Computed values

orthorhombic SnNbSb (Fmmm, #69) by DFT-r2SCAN → mean interband ε2 from 800 to 2500 nm 27
Cu2AsO4 (I41/amd) by r2SCAN+U → mean Bader basin volume (Cu) 10.4 Å³, mean Bader basin volume (As) 7.9 Å³, mean Bader basin volume (O) 12.3 Å³
NaLiCO3 (P-62m) by DFT-r2SCAN → mean Bader charge (Na) 0.89 e, mean Bader charge (Li) 0.90 e, mean Bader charge (C) 2.36 e, mean Bader charge (O) -1.39 e
orthorhombic ordered BiSb0.5As1.5 (Pmmn, #59) by r2SCAN+rVV10 → nearest neighbours (Sb–As) 2.73 Å, nearest neighbours (Bi–As) 2.87 Å
ScCrO4 (C2221) by r2SCAN+U → mean electron mass 2.60 m_e
monoclinic Zr2NaK3Te6 (C2/m, #12) by r2SCAN+rVV10 → computed least direct gap 1.35 eV, computed band gap with spin-orbit coupling 0.89 eV
monoclinic Mo2GaKO8 (C2/c, #15) by r2SCAN+SOC → valence spin splitting 0.00 meV, valence spin splitting coefficient α 0.00 eV Å, conduction spin splitting 0.00 meV, conduction spin splitting coefficient α 0.00 eV Å
Ce2Ta2O7Cl2 (C2/m) by r2SCAN+U → bulk modulus 135 GPa